First-principles data

r2SCAN meta-GGA predicts that RhF3 (space group R-3c) (remark: doubtful) has an electron effective mass of 3.61 m_0.

r2SCAN meta-GGA predicts that a freestanding sheet of BiSbSeTe2 (uniaxial strain of -3% parallel to the shortest primitive vector) has a VBM depth below vacuum of 5.08 eV.

PBE+U gives Ga4Pt4Eu (space group P6_3/mmc) a V/N of 19.1 A^3/atom.

DFT (PBEsol) gives Zn3Hg2CdO6 (space group Cm) ((100) plane strained biaxially by -3%) a lattice parameter a of 19.32 Å, a cell length b of 3.249 Å, a c-axis length of 5.254 Å, a mass density of 8.114 g/cm³, a mean nearest-neighbour (NN) spacing of 2.027 Å and a shortest bond length from Cd to its first coordination sphere of 2.144 Å.